Computed values

MgGe2TeO6 (Fm-3m); PBEsol; mean electron mass: 0.32 m_e